Simulation summary

1. Pt₅Zn₄Ga in P4/mmm, #123: r²SCAN+SOC (remark: doubtful: it includes the strain energy of another functional's geometry) ΔEf -0.58 eV atom⁻¹